At the r²SCAN level, Sc at an interstitial site (Sc<sub>i</sub>) in c-Zr<sub>3</sub>N<sub>4</sub> shows a relaxation volume of one Sc interstitial of 166.8 Å3 and a net spin moment change of the simulation cell after inserting one scandium atom of 0.00 μ_B.